According to r2SCAN+rVV10, the reaction Si(SiH3)4(g) + H* → Si(SiH3)3* + SiH4(g) (exchange with a surface group; the two bonds swap partners) at a surface Si atom on H-covered Si(111) (1.15 nm² cell) has a TS distance between the two Si atoms that become bonded of 3.87 Å, a transition-state interatomic distance of the Si–H bond made in the reaction of 1.59 Å, a d(Si–Si) at the TS (bond cleaved) of 3.26 Å, a transition-state interatomic distance of the Si–H bond broken in the reaction of 1.68 Å and a lower bound on the TS imaginary frequency of 103 cm⁻¹.